Simulation summary

| Compound | Space group | System | lab value | Method | Remark | ΔE_f [eV/atom] |
|---|---|---|---|---|---|---|
| Cs2AuCuO2 | C2/m | - | - | r2SCAN | - | -1.00 |
| YPt5 | P6/mmm, no. 191 | - | - | PBEsol | - | -0.67 |
| Sc3YIn2Ga3N9 | P31m, no. 157 | - | - | PBE | doubtful: it includes the strain energy of another functional's geometry | -0.71 |
| ordered Hf0.5Zr0.5B | P4/mmm, no. 123 | - | - | PBE | - | -0.40 |
| PbSnO2 | P4mm | - | - | PBE+D3(BJ) | - | -1.28 |
| Co2NiAl | C2/m | - | - | PBEsol | - | -0.21 |
| SrGeS2 | Pmc21, no. 26 | - | - | rev-vdW-DF2 | - | -1.38 |
| IrNiSi | P63/mmc, no. 194 | - | - | revPBE | - | -0.46 |
| Janus SnSSe | P3m1 | - | - | PBE+D3(BJ) | - | -0.45 |
| ordered Ge0.5Sn0.5O | P4mm, no. 99 | - | - | rev-vdW-DF2 | - | -1.32 |
| TlCuAl2O4 | P-6m2, no. 187 | - | - | SevenNet-l3i5 (machine-learned potential) | - | -2.01 |
| TlFeSe2O8 | P321, no. 150 | - | - | PBE+U | - | -1.25 |
| LiAu2CuSe2 | P-6m2, no. 187 | - | - | PBE+SOC | doubtful: it includes the strain energy of another functional's geometry | -0.08 |
| ordered Sn0.25Ge0.25Si0.5Se2 | Pmmm, no. 47 | - | - | r2SCAN | doubtful: it includes the strain energy of another functional's geometry | -0.06 |
| HfMoSe4 | P-3m1, no. 164 | - | - | PET-MAD-S 1.6 (machine-learned potential) | doubtful: it includes the strain energy of another functional's geometry | -0.97 |
| LiGeSi | R3m, no. 160 | - | - | PET-OMAD-S (machine-learned potential) | - | -0.09 |
| ordered In0.25Ga0.75As | P-4m2, no. 115 | - | - | PBEsol | - | -0.27 |
| SrHgBr3 | R3c, no. 161 | - | - | r2SCAN | - | -1.57 |
| ordered AlP0.5As0.25Sb0.25 | Pmm2, no. 25 | - | - | LDA | - | -0.42 |
| La3Ge2N3O4 | Immm, no. 71 | - | - | PBE | - | -1.74 |
| Li2TiO3 | C2/m | C2/m order with 39% unlike pairs | Li2TiO3 (C2/c): formation enthalpy -1670.7 kJ/mol, or -2.8859 eV/atom (298.15 K) | PBE | - | -2.45 |
| NbPtSe4 | P2/m, no. 10 | - | - | PBE+D3(BJ) | - | -0.44 |
| ordered Sn0.625Ge0.375O | Cm, no. 8 | - | - | rVV10 | - | -1.35 |
| Ag4AuNiSn2 | P-4m2, no. 115 | - | - | LDA | doubtful: it includes the strain energy of another functional's geometry | -0.01 |
| WMoTe4 | P3m1 | - | - | PET-OMAD-S (machine-learned potential) | doubtful: it includes the strain energy of another functional's geometry | -0.15 |
| ordered Na0.5Li0.5TaO3 | Pmm2, no. 25 | - | - | SevenNet-0+D3(BJ) (machine-learned potential) | - | -2.70 |
| MoSSe | P-3m1, no. 164 | - | - | PBE+D3(BJ) | - | -0.84 |
| ZrNbB4 | P6/mmm, no. 191 | - | - | WC | - | -0.97 |
| matlockite-type CaFBr | - | - | - | PBEsol | - | -3.10 |
| Hf2CSi | R-3m | - | - | PBE | - | -0.75 |
| CdHgSe2 | R3m | - | - | PBE+D3+SOC | - | -0.43 |
| BaTaNO2 | P4/mmm, no. 123 | - | - | r2SCAN | - | -2.62 |